{"compound": "InGd3Si", "space_group": "I4/mcm, tetragonal", "method": "r²SCAN", "compression modulus [GPa]": 62}